{"compound": "Ga2Al2IrCo3", "space_group": "Pmmm, #47", "method": "PBEsol+SOC", "computed electronic band gap [eV]": 0.00}